According to GAM, B3N2P (I-4m2) (+0.75% biaxial strain in the (110) plane) has a calculated band gap E_g of 1.5 eV. At the evGW@r2SCAN level, Sr₂CP₂BrI (#8) shows a calculated band gap E_g of 3.3 eV. At the QSGW level, half-Heusler RhZrSb shows a calculated band gap E_g of 1.6 eV. At the GGA-PBEsol level, Sn₇InPt₄ (#215) shows a calculated band gap E_g of 0.0 eV.